Crystal & Case & Method & Remark & ΔSBH for electrons (positive = increase in effective work function) [eV] \\
\hline
an N vacancy in a stack of monoclinic HfO2(010) between TiN(001) electrodes with 7.5 more O per nm² & 4.4 Å inside the electrode from interface 1, at a site bonded to 6 Ti, 9.4×10¹³ per cm² & DFT (r2SCAN) & one site in one model; only its sign was checked against measurements & -0.01 \\
Cl on O's site in a stack of orthorhombic Hf0.5Zr0.5O2 between TiN(111) electrodes with 5.6 more O per nm² & 1.6 Å from the electrode's outer plane at interface 2, at a site bonded to 3 Ti + 1 Zr, 6.3×10¹³ per cm² & hybrid DFT (HSE06) & one site in one model; run without spin; only its sign was checked against measurements & -0.12 \\
Si on Hf's site in a stack of amorphous HfO2 between W(110) electrodes with 6.2 more O per nm² & 3.2 Å from the electrode's outer plane at interface 1, in the amorphous HfO2, at a site bonded to 7 O, 8.8×10¹³ per cm² & LAK & one site in one model; includes a wider rearrangement of the stack; only its sign was checked against measurements & 0.03 \\
Al substituting for Hf in a Ti$_3$AlC(001)/monoclinic HfO$_2$(001)/Ti$_3$AlC(001) stack & 2.8 Å from the electrode surface plane at interface 1, coordinated by 6 O, 7.5×10¹³ cm⁻² & DFT (r2SCAN) & one site in one model; only its sign was checked against measurements & 0.18 \\
interstitial H in a stack of amorphous ZrO2 between TiN(001) electrodes with 5.2 more O per nm² & 2.0 Å from the electrode's outer plane at interface 1, 8.6×10¹³ per cm² & hybrid DFT (HSE06) & one site in one model; only its sign was checked against measurements & -0.12 \\
H interstitial in an electrode/dielectric/electrode stack of (001)-oriented monoclinic HfO$_2$ between TaN(001) & N = 7.5×10¹³ cm⁻², inside the electrode at 3.3 Å from interface 1 & hybrid DFT (HSE06) & one site in one model; includes a wider rearrangement of the stack; only its sign was checked against measurements & 0.00 \\